1. CsTlIn2Br4 (P2/m): PET-OMat-S (machine-learned potential) ΔH_f -1.1 eV per atom
2. Sc2SbTe (R3m): DFT (LDA) ΔH_f -1.1 eV per atom
3. CaRuN (P42/mmc): r2SCAN+SOC ΔH_f -0.5 eV per atom
4. ordered NbMo2.5W0.5 (I4/mmm): RPA@r2SCAN ΔH_f -0.1 eV per atom
5. Al3GaTeSe2S (Pm): MS2 (remark: doubtful: it includes the strain energy of another functional's geometry) ΔH_f -0.7 eV per atom
6. Ga3BP4 (Pmm2): PET-OMAD-S (machine-learned potential) ΔH_f -0.3 eV per atom
7. TaCuSe2 (P63mc): DFT-PBEsol ΔH_f -0.5 eV per atom
8. KLaBaF6 (P3): DFT-HSE06 ΔH_f -3.9 eV per atom
9. Sn3Pb5 (P-43m): DFT (LDA) ΔH_f 0.1 eV per atom
10. PbZn3Te4 (P-43m): rev-vdW-DF2 ΔH_f -0.3 eV per atom
11. BeZnTeS (Pm): DFT-r2SCAN ΔH_f -0.7 eV per atom
12. Zr2InN (R-3m): DFT-HSE06 ΔH_f -1.2 eV per atom